Simulation summary

## triclinic Ge₃Se₅O (P1)
DFT-r2SCAN results
V/N: 25.5 Å3/atom

## MgZnO2 (P-4m2), -1% uniaxial strain along [001]
BLYP results
V/N: 12.7 Å3/atom